Calculated properties

TiN on 2.2 nm HfO2 and 0.7 nm SiO2, cap plane with 3 Al, oxygen plane with 3 vacant, contact plane with 4 vacant by PBE => V_th 0.789 V, common logarithm of the gate leakage current per unit area -9.79 A/cm², channel carrier density n_s 0.0210 10¹²/cm², effective work function (EWF) 5.00 eV, work of separation 5.75 J/m²